First-principles data

crystal, space group, case, method, remark, result
ZnTe, F-43m, "P on Zn's site, charge +1, no free-carrier scattering, 1e20 defects/cm³", r2SCAN + T-matrix and Boltzmann transport, this method missed its lab check on dopants that give free carriers; the defect's scattering is probably a little low, average phonon-defect scattering rate at 0.5 THz 1.5 ns⁻¹; average phonon-defect scattering rate at 1 THz 100 ns⁻¹; average phonon-defect scattering rate at 1.5 THz 66 ns⁻¹; average phonon-defect scattering rate at 2 THz 41 ns⁻¹
a free-standing (111) film of 6 cation layers cut from polar orthorhombic (Pca21) ZrO2, -, "polar axis c, with 1 × (OH⁻ added on the positive face and H⁺ added on the negative face), doped with 1 Si for Zr per 46 Å² cell, dopants in the outermost cation layer at the polarization's negative face", r2SCAN+rVV10, this method missed its lab check; includes a lasting rearrangement of the host, ΔE_seg of Si from the film centre (favourable if < 0) -1.385 eV per Si
monoclinic WO3, "P21/c, #14", substitutional Pt on the W site (Pt_W), DD-RSH-CAM, "spin-orbit coupling matters here, and is left out; a charge may not be stable; less sure for a partly filled d or f shell", charge-state transition level (+/0) referenced to the VBM 1.66 eV; charge-state transition level (+/0) under the CBM 2.20 eV
Ag monomer at an A step (square microfacet) on Ti(0001), -, -, PBEsol, the same calculation in r2SCAN+rVV10 missed its lab check on metal adatoms, "adsorption energy at the step foot, relative to the free atom (negative = bound) -3.653 eV"
tetragonal MoSi2, "I4/mmm, #139", interstitial Si (Si_i), r2SCAN, not checked against measurements, in-plane migration volume ΔV_m (basal plane) 1.2 Å3; harmonic TST attempt frequency (Vineyard) for basal-plane hops 2.2 THz; magnitude of the imaginary frequency at the saddle point for basal-plane migration 2.7 THz
hexagonal CdSe, "P63mc, #186", "wurtzite structure, in shear on (0001) along [1-100], other stresses relaxed", r2SCAN, this method missed its lab check, "τ_ideal (true shear stress, first peak) 2.28 GPa; theoretical shear strength normalised by the shear modulus 0.177"
aqueous [Cu(C6H5N3)2(H2O)4]²⁺, -, "octahedral, doublet, ligand bound by 2 ring N, protonated at ring N ×2; ligand, in any protonation state: benzotriazole", B3LYP-D4/C-PCM with no outer waters, -, largest harmonic wavenumber 3849 cm^-1
cubic Ni3Si, "Pm-3m, #221", "P interstitial defect (P_i), another low site, P next to 8 Ni and 2 Si, host Ni displaced off the lattice sites, 1.01 Å from the nearest ideal Ni site", r2SCAN, -, "lowest of the three local vibrational mode energies of P (host atoms fixed) 38 meV; P vibrational energy ħω (middle of three modes, frozen host lattice) 46 meV; highest P vibrational frequency ħω in the rigid-lattice approximation 60 meV"